First-principles data

* La₄Ag₃Au (P4/mmm), at 4 GPa: LAK density of states within about 0.2 eV of the Fermi level 0.964 states/eV per atom